DFT results

| formula | space group | system | expt. | functional | remark | result |
|---|---|---|---|---|---|---|
| gaseous SiMe2(OtBu) | - | name: (tert-butoxo)dimethylsilicon | - | binary-encounter-Bethe (BEB) theory on Hartree-Fock orbitals with an ωB97M-V threshold | not checked against measurements | 8 eV total electron ionisation (EI) cross-section 0.228 Å²; 10 eV total electron ionisation (EI) cross-section 0.615 Å²; 12 eV total electron ionisation (EI) cross-section 1.00 Å²; 15 eV total electron ionisation (EI) cross-section 2.35 Å²; 20 eV total electron ionisation (EI) cross-section 6.89 Å²; 30 eV total electron ionisation (EI) cross-section 13.7 Å² |
| loss of one I atom from adsorbed SiIOH to the surface, forming SiOH* and I*, on Si-terminated WSi2(112) in the tetragonal phase | - | - | - | RPBE//rev-vdW-DF2 | not checked against measurements | energy of reaction with all species adsorbed separately -0.28 eV |
| gas-phase electron-impact dissociative ionization e + SnCl3(OSiH3) → SnCl2(OSiH3)⁺ + Cl + 2e | - | - | - | PBE0-D3(BJ)//ωB97X-D3(BJ) | not checked against measurements | thermochemical threshold E_th(0 K) 11.96 eV |
| pristine Mo(110) | - | S atom (in C4H4S; bonded to C, and to 2 Mo of the surface) of reacted thiophene (rearranged), adsorption density 0.89 nm⁻² | - | RPBE ΔSCF on r2SCAN+rVV10 geometries | its lab check passed, but had no case like this; other products may be lower | S 2p3/2 core-electron binding energy (CEBE) from E_F on a scale anchored to one measured line 162.41 eV |
| pair of neutral Mg atoms in vacuum | - | lowest electronic state found, unrestricted calculation | - | scalar-relativistic r2SCAN | - | spin-squared expectation value ⟨S²⟩ at 1.4 Å 2.02; spin-squared expectation value ⟨S²⟩ at 1.5 Å 2.02; spin-squared expectation value ⟨S²⟩ at 1.6 Å 2.02; spin-squared expectation value ⟨S²⟩ at 1.8 Å 2.02; spin-squared expectation value ⟨S²⟩ at 2 Å 2.03; spin-squared expectation value ⟨S²⟩ at 2.2 Å 0.00 |
| SnF3 + F channel of gas-phase SnF4 dissociation | - | - | - | ωB97M-V//ωB97X-D3(BJ) | not checked against measurements | BDE at 0 K 4.51 eV |
| neutral B–O bond hydrolysis in B(OH)2–OB(OH)2 (B2O3 cluster model) in water | - | pure water, 3 explicit water molecules added, via the associative pathway | - | ωB97M-V/SMD//B3LYP-D4 | this method missed its lab check | ΔG(separated reactants → product complex) at 25 °C 2.5 kJ/mol |
| WS2 monolayer on a polar CuGaP2Se6 monolayer | - | 2x2 on 1x1, misfit strain in the polar layer, difference between its polarization states, P toward WS2 minus P away | - | HSE06-D3(BJ) on r2SCAN+rVV10 geometries | not checked against measurements | change in electrostatic potential difference (top vacuum minus bottom vacuum) 0.683 V |
| an isolated pair of neutral Ge and Bi atoms | - | lowest electronic state found, relative to the separate atoms | - | scalar-relativistic PBE0 | not checked against measurements | interaction energy ΔE_int at 0.35 Å 9165.4 eV; interaction energy ΔE_int at 0.4 Å 6334.7 eV; interaction energy ΔE_int at 0.45 Å 4481.7 eV; interaction energy ΔE_int at 0.5 Å 3199.0 eV; interaction energy ΔE_int at 0.6 Å 1706.1 eV; interaction energy ΔE_int at 0.7 Å 983.2 eV |
| hydroxylated rutile SnO2(110), with 4.7 terminal OH and 4.7 bridging OH per nm² | - | band of the Sn-O stretch of OH bonded to Sn (mixed with the torsion of OH bonded to Sn; 6 modes per cell), simulation cell of 1.3 nm² | - | rev-vdW-DF2 | not checked against measurements | integrated IR absorption intensity per cell, polarised along the surface normal 110 km/mol |
| Si(111) capped by a monolayer of H, one on each topmost Si | - | etch step (*Si)2SiF2 + HF(g) + H2O(g) → (*Si)SiF3 + *SiH + H2O(g) (HF breaking the Si-Si back bond, with H2O as the proton's relay; once the site has reacted with 1 HF), cell area 1.15 nm² | - | r2SCAN+rVV10 | not checked against measurements | ΔE_co-ads of the two molecules prior to reaction (negative means binding) -0.78 eV; ΔE_rxn (separated reactants → separated products) -1.24 eV; reaction energy before product desorption, relative to the separated reactants -1.47 eV; desorption energy of the product molecule 0.24 eV |
| breakup of the free LuO⁺ molecular ion into atomic lutetium and O⁺ | - | - | - | ωB97M-V//ωB97X-D3(BJ) | not checked against measurements; includes a large, rough spin-orbit shift; an atom's spin-orbit lowering may be too small | energy change on dissociation at 0 K 13.55 eV |
| rutile TiO2 with 1 Si for Ti in 8 formula units | - | stress-free, space group C2/m, the ideal rutile cell's axes a ≤ b, single domain at 0 K and fixed strain | - | PBEsol | the same calculation in r2SCAN+rVV10 missed its lab check; undoped rutile TiO2 comes out much too soft | ε_r along c between E = −1 and +1 MV/cm 137; c-axis induced polarization at E = 1 MV/cm 12.07 μC cm⁻²; dielectric energy density at an applied field of 1 MV/cm in the c direction 5.74 J/cm³ |
| SiMe3Cl adsorbed on bare C54-TiSi2(001) | - | coverage 0.64 per nm², reacted: split into SiC3H9 (on Si and Ti) and Cl (on Ti), 1 Si-Cl bond opened | - | rev-vdW-DF2 | not checked against measurements; the thin slab distorts; the surface is metastable, as it has a lower form; other products may be lower | reaction energy for chemisorption from the gas, with reaction at the surface (negative = exothermic) -1.78 eV |
| HCOOH on fully dehydroxylated α-quartz SiO2(0001), closed by siloxane bridges | - | undissociated, 0.70 molecules/nm² | - | RPBE-D3//r2SCAN+rVV10 | not checked against measurements | adsorbate binding energy E_b (more negative = stronger binding) -0.32 eV |
| oxidative attack of H2O2 on the Si–Si bond of Si(SiH3)3–SiH3 (a cluster representing silicon) in water | - | reactants plus 3 explicit H2O, etchant conc. 1 M, multistep oxidative route | - | r2SCAN-D4/SMD//B3LYP-D4 | this method missed its lab check; the change with temperature is unreliable | log10 k (Eyring, per bond, k in s⁻¹, 80 °C, 1 M etchant) -1.7 |
| single-atom Na on a suspended graphene sheet with a 4N-substituted divacancy rim | - | - | - | HSE06+rVV10 on r2SCAN+rVV10 geometries | the same calculation in r2SCAN+rVV10 missed its lab check | maximum binding energy over all sites, relative to the free atom (positive = bound) 3.49 eV; E_TS (through-sheet penetration, free atom = 0) -2.50 eV; energy relative to an adatom on the pristine sheet at its deepest site -2.69 eV; transition-state energy for passing through the sheet, relative to an adatom on the pristine sheet -1.70 eV |
| SnNb3S6 | P63/mcm | r2SCAN structure | - | HSE06 + Boltzmann transport with a constant relaxation time | the same calculation in r2SCAN missed its lab check on Hall coefficients for a constant mean free path; so anisotropic that a polycrystal's value can lie far from the mean; numerically unsure, as it hardly conducts in one direction | ordinary Hall coefficient R_0 at 295 K in a weak field parallel to a (negative for electron-like carriers) 5.41 ×10⁻¹⁰ m³/C; low-field ordinary Hall coeff. (295 K, B ∥ c, n-type negative) 14.1 ×10⁻¹⁰ m³/C; directional mean of the ordinary Hall coefficient for ω_cτ ≪ 1 at 295 K (R_H < 0 for electrons) 8.31 ×10⁻¹⁰ m³/C |
| amorphous indium zinc oxide with an atomic In:Zn ratio of 1:3 | - | Zn atom (bonded to 5 O; 3.69 Å from the defect) at an O vacancy (charge 0; the missing O was bonded to 2 In and 2 Zn; nearest metals In at 1.4 Å, Zn at 2.1 Å, In at 2.7 Å, Zn at 3.2 Å and Zn at 3.3 Å) | - | HSE06 on r2SCAN geometries | such values missed their lab check; a learned potential made the glass; includes a lasting rearrangement of the glass | C_Q (e²qQ/h) of ⁶⁷Zn -19.1 MHz |
| wurtzite zinc monoxide | - | point defect N(i), charge +2, spin 1/2, about Cs symmetry, nucleus: Zn with 3 O at 1.92 to 1.93 Å, 2.92 Å from the atom with the most spin, mean of 2 alike | - | PBEsol on HSE06 geometries | this charge is never the stable one | zinc-67 nuclear quadrupole coupling constant (NQCC) 41.5 MHz; net unpaired spin inside the atomic Voronoi polyhedron 0.008 electrons |
| free-standing (010) slab of monoclinic (P21/c) HfO2 with 6 cation layers | - | with 1 × (3 O → 2 N) substitution on each surface per 26 Å² cell | - | one-shot HSE06 on r2SCAN+rVV10 orbitals and geometries | this method missed its lab check; the k-mesh can miss a band edge | IE from the bulk valence band edge (two-face mean) 9.01 eV |
| pristine Ir(111) | - | ordered monolayer of the phosphonic acid C8H19O3P (R-PO(OH)2 → RPO3H* + ½ H2, R = octyl), 1-molecule cell, 3.93 molecules/nm² | - | r2SCAN+rVV10 on rev-vdW-DF2 geometries | this kind of calculation missed its lab check; such changes were mostly too negative | Φ_coated − Φ_uncoated -2.05 eV |
| cobalt disilicide | Fm-3m, no. 225 | (210) slab, outer planes as cut: Co/Si2/Co/Si2 at depths of 0.0/0.6/1.2/1.8 Å | CoSi2 (Fm-3m): work function 4.4 eV | rev-vdW-DF2 | not checked against measurements | work function φ 4.63 eV |
| fluorite calcium difluoride | - | (O(F) + O(F)) complex, charge 0, atom: O with 1 O at 1.54 Å and 4 Ca at 2.26 to 2.66 Å, part of the defect | - | PBEsol ΔSCF on r2SCAN geometries | such values missed their lab check | ΔE_B(O 1s) relative to O_F (q = -1) 3.82 eV |